Formula  Space group  Functional  Net magnetic moment [μB/atom]
Na3Ba5Ir  #107  DFT (PBEsol)  0.00
CsAu3  #194  DFT (PBEsol)  0.00
braggite (PdPt3S4)  -  DFT (r2SCAN)  0.00
W3Pt  #11  DFT (r2SCAN)  0.00
NaLi2Sb  #160  DFT (r2SCAN)  0.00
RbTaO3  #160  DFT (PBEsol)  0.00
ZnNbCl7  P1  r2SCAN+D4  0.00
ordered Hf0.5Ti0.5F4  #65  rev-vdW-DF2  0.00